Computed values

| formula | space group | case | functional | remark | result |
|---|---|---|---|---|---|
| HgAg$_{2}$SiSe$_{2}$Te$_{2}$ | Aem2, #39 | - | DFT-r2SCAN | - | median optical transition energy E$_{med}$ 3.692 eV |
| MgHf3N | R-3m | - | DFT-PBEsol | - | average DOS within approximately ±0.4 eV of the Fermi level 0.508 states/eV per atom |
| AgCuK$_{4}$Cs$_{6}$Sb$_{4}$ | P2/m, #10 | - | DFT-r2SCAN | - | m$_{e}$* 0.22 m_0 |
| TaSn$_{2}$TiS$_{8}$ | P2/m, #10 | - | rVV10 | - | atomic volume 22 A^3/atom |
| ZrNbN2 | P63mc | Hf substituting for Zr, 12.5% Hf | DFT-HSE06 | doubtful: the cells may differ in a second way, such as a distortion that only some of them made, so their differences needn't come from the stated change | average DOS within approximately ±0.4 eV of the Fermi level 0.276 states/eV per atom |
| PdHF6 | C2/m | neutral Pd interstitial, 32-atom cell | r2SCAN+D3(BJ) | - | maximum change in position of a host atom 0.329 Å |
| W$_{2}$OF$_{8}$ | C2/m, #12 | neutral V$_{\mathrm{F}}$ defect (site 3 of 3), vs. pure elements, 33 atoms/cell | DFT-HSE06 | doubtful: it includes the strain energy of another functional's geometry | formation enthalpy 5.0 eV |
| Ru$_{3}$FeY$_{2}$As$_{2}$P$_{2}$ | C2, #5 | - | mBEEF | doubtful: it includes the strain energy of another functional's geometry | enthalpy of formation -0.9 eV/atom |
| MgTl2SnTe4 | I-42m | - | TPSSh | - | theoretical maximum bandgap in the neighbourhood of the Fermi energy 1.125 eV; theoretical E$_{LUMO}$ − E$_{HOMO}$ 1.125 eV |
| Ag3GeTe4 | Pmn21 | - | DFT-HSE06 | - | theoretical band gap 0.0 eV |
| Zn$_{2}$MgTe$_{3}$ | I$\bar{4}$m2, #119 | - | DFT-r2SCAN | - | atomic volume 30 A^3/atom |
| AlGa$_{3}$P$_{3}$As | Pmm2, #25 | neutral Ga$_{\mathrm{As}}$ defect (next to 4 Al), 32-atom simulation cell | DFT-HSE06 | doubtful: a hybrid seldom loses a moment, so this one has probably kept a false state from its start | theoretical maximum bandgap in the neighbourhood of the Fermi energy 0.672 eV; theoretical E$_{LUMO}$ − E$_{HOMO}$ 0.000 eV; net spin magnetic moment per cell 0.000 μB; maximum atom-resolved spin moment 0.000 μB |